Calculated properties

At the DD-PBE0 on HSE06 geometries level, Mn on C's site in C [Fd-3m] (charge 0, spin 1/2, about D2d symmetry, nucleus: Mn with 12 C at 1.76 to 2.57 Å, part of the defect and with the most spin) (remark: not checked against measurements) shows a ⁵⁵Mn NQCC (eQV_zz/h) of 79.8 MHz.